{"compound": "wurtzite GaN", "system": "As_N-Be_Ga pair, charge 0, spin 1/2, about Cs symmetry, nucleus: Ga with 4 N at 1.94 to 1.95 Å, 4.77 Å from the atom with the most spin, mean of 2 alike", "method": "PBEsol on HSE06 geometries", "remark": "the isotropic part lacks core polarization", "isotropic ⁶⁹Ga hyperfine coupling a [MHz]": 33.8, "axial ⁶⁹Ga hyperfine coupling b (A∥ = a + 2b) [MHz]": 5.66}
{"compound": "beta-Ga₂O₃", "space_group": "C2/m", "system": "Li_Ga-V_O pair, charge +2, spin 1, on the Ga site with 4 O at a mean 1.84 Å and the O site with 3 Ga at a mean 1.91 Å, about Cs symmetry, nucleus: Ga with 4 O at 1.82 to 1.86 Å, 3.3 Å from the atom with the most spin", "method": "PBEsol on HSE06 geometries", "remark": "the isotropic part lacks core polarization", "isotropic ⁶⁹Ga hyperfine coupling a [MHz]": -25.6, "axial ⁶⁹Ga hyperfine coupling b (A∥ = a + 2b) [MHz]": 0.64}